With transition-state theory on ωB97M-V//r²SCAN+rVV10, we obtain for the reaction O-H* + O-Hf(C5H5)(NMe2)2* → (O)2Hf(C5H5)(NMe2)* + HNMe2 (later ligand exchange; following O-H* + HfCp(NMe2)3 → O-Hf(C5H5)(NMe2)2* + HNMe2; the grafted Hf is bonded to one O of the surface) on amorphous SiO2 with an areal OH density of 4.1 groups/nm² (1.45 nm² supercell) (remark: r2SCAN+rVV10 missed its lab check on barriers; one patch of a glass that a learned potential made) a log k (base 10, s⁻¹), 100 °C of 7.7, a log k (base 10, s⁻¹), 200 °C of 8.7, a log k (base 10, s⁻¹), 300 °C of 9.4 and a log k (base 10, s⁻¹), 400 °C of 9.9.
Calculations on the etch step (*Ge)SiF3 → *GeF + SiF2(g) (SiF2 leaving; once the site has reacted with 2 F2; Ge in place of three of the site's Si neighbours) on Si(100)-(2×1), with one F on each dimer atom (1.18 nm² cell) with transition-state theory on rev-vdW-DF2//r²SCAN+rVV10 (remark: r2SCAN+rVV10 missed its lab check on barriers; a higher saddle may lie on the way; the products lie above the transition state; the saddle may be that of another motion) yield a base-10 logarithm of the rate constant over the barrier, in s⁻¹, at 25 °C of -25.7, a base-10 logarithm of the rate constant over the barrier, in s⁻¹, at 250 °C of -8.4 and a base-10 logarithm of the rate constant over the barrier, in s⁻¹, at 600 °C of 0.8.
With transition-state theory on r²SCAN+rVV10, we obtain for the reaction SiH2Cl2(g) → SiHCl2* + H* (dissociative adsorption) at neighbouring atoms of two dimers in one row (bare Ge and bare Ge) on clean silicon (001) surface with a 2×1 reconstruction (2.36 nm² supercell) (remark: this method missed its lab check on barriers; a state with two lone dangling bonds may have a lower, spin-polarized form) a common logarithm of the rate constant in s⁻¹ for the adsorbed reactant to cross the barrier at 800 °C of 9.9 and a common logarithm of the rate constant in s⁻¹ for the adsorbed reactant to cross the barrier at 1000 °C of 10.2.